Calculated properties

Compound & Case & Method & Fe-N distance (center to ligand) [Å] & N-Fe-N angle [degrees] \\
\hline
gaseous Fe(NO)2⁺ & doublet, cation of: dinitrosyliron & ωB97X-D3(BJ) & 1.753 & 125 \\